The band of the symmetric Mo-Cl stretch of Cl bonded to Mo (one mode per cell) at the reacting site before the step O-MoCl4* + AlEt3 → O-MoEtCl3* + AlEt2Cl (earlier: MoCl5 binds at O-H and loses Cl as HCl) on α-cristobalite SiO2(101) with 4.9 single silanols per nm² (1.6 nm² cell) was studied in r²SCAN+rVV10 (remark: not checked against measurements), where its infrared intensity (per cell, field normal to the surface) equals 20 km/mol.
Within DFT-PBEsol, Co(10-12) surface [No. 194] (unreconstructed stepped surface, (10-11) terraces with closely spaced top two planes, edge termination second lowest in PBEsol energy, with 7-fold coordinated Co as its least coordinated atom) (remark: not checked against measurements) is found to have a work function of 4.62 eV. Experiment gives Co (phase not stated) a work function of 5 eV (clean surface in vacuum).
P incorporated on the Cd sublattice (PCd) in cadmium telluride (CdTe) was studied in r²SCAN+rVV10, where its Bader charge of the P atom (defect charge +1) equals 0.09 e.
Within r²SCAN+rVV10 on rescaled r²SCAN geometries, P bound to the Si vacancy in molybdenum silicide (Mo3Si) [No. 223] (P coordinated by 12 Mo, vacancy formation energy included, P referenced to P2 gas and removed Si to elemental Si) (remark: not checked against measurements) is found to have a solution energy (without zero-point energy) of -0.55 eV and a solution energy (with zero-point energy from r2SCAN) of -0.53 eV.
Within RPBE//rev-vdW-DF2, the reaction AlH2(EtCp)* → AlH2* + (EtCp)* on Al/Ru-terminated RuAl(110) (remark: close to its periodic image, so may depend on the cell's size; the barrier may be too low, as DFT didn't follow the whole path) is found to have an energy of the transition state relative to the gas-phase reactant of -1.37 eV.
Within DFT-r2SCAN, H at the Σ3 (112)[1-10] symmetric tilt grain boundary in fcc Al (interstitial, 2.56 solute atoms per nm²) is found to have a shortest H-Al distance of 1.76 Å and an expansion normal to the boundary, relative to the clean one of 0.01 Å.
Within PBEsol on r²SCAN geometries, vacancy-mediated Os diffusion in titanium carbide (TiC) [No. 225] (substitutional on the C site, paired with V_C) (remark: not checked against measurements) is found to have a solute-vacancy binding energy (positive if they attract) of 0.76 eV.
A Hf–Hf defect pair (HfAl–HfAl) in theta-Al2O3 (charge +1, spin 1/2, on the Al site with 6 O at a mean 1.93 Å and the Al site with 6 O at a mean 1.93 Å, about Cs symmetry, nucleus: Al with 4 O at 1.74 to 1.78 Å, 3.25 Å from the atom with the most spin, mean of 2 alike) was studied in r²SCAN on HSE06 geometries, where its quadrupole coupling eQVzz/h of ²⁷Al equals 4.71 MHz and its net spin on the atom (in its Voronoi cell) equals 0.003 electrons.
Within r²SCAN+rVV10, a loss peak (mostly the scissor of NH2 bonded to Al) in the infrared difference spectrum (after less before, reacting groups only, field normal to the surface, 20 cm-1 line width) of the step N-H* + N-Hf(NH2)3* → (N)2Hf(NH2)2* + NH3 (earlier: HfCl4 binds at N-H and loses Cl as HCl, then NH3 replaces the grafted group's Cl with NH2, releasing HCl (three times)) on AlN(10-10) slab with a single H adsorbed on every top-layer N and a single NH2 on every top-layer Al (A_cell = 0.9 nm²) (remark: not checked against measurements; the product may have lower forms) is found to have an infrared intensity lost (per cell, as that of one line of the same height) of 21 km/mol.
MoF6 on the GaN(0001) surface with 3/4 ML OH and 1/4 ML H2O on the top Ga atoms (adsorbed without dissociation, 0.95/nm²) was studied in rev-vdW-DF2//r²SCAN+rVV10 (remark: not checked against measurements; partly dissociated, with a bond stretched by over 18%; the slab has an unscreened polarization field; the surface is metastable, as it has a lower form; at best metastable, as a reacted form is lower in r2SCAN+rVV10; a bond of the surface opens), where its adsorption energy (negative if bound) equals -0.96 eV.
Within HSE06 on r²SCAN geometries, an O atom (bonded to 1 In, 1 Ga and 1 Zn; 3.87 Å from the defect) at interstitial H (charge -1; as a hydroxyl; nearest metals Zn at 2.3 Å, Zn at 2.4 Å, In at 3.0 Å, Ga at 3.0 Å and In at 3.0 Å) in amorphous InGaZnO4 generated with a cooling rate of 270 K/ps (remark: such values missed their lab check; a learned potential made the glass; metals trap two of the electrons, and in HSE06 such forms are almost never as stable as charge +1) is found to have a quadrupole coupling C_Q of ¹⁷O of 4.02 MHz.
Within r²SCAN-D4/SMD//B3LYP-D4, the aqueous oxidation of the Si-H bond of Si(CH3)3-H (a cluster model of hydrogen-rich SiC or SiCO) by H2O2 (oxidation in a single elementary step, 1 molar etchant, 3 more waters included explicitly) (remark: this method missed its lab check; the change with temperature is unreliable; B3LYP-D4 and ωB97M-V disagree, so the saddle may be misplaced) is found to have a log10 of the Eyring rate per bond in s⁻¹ (80 °C, 1 mol/L of etchant) of -1.8.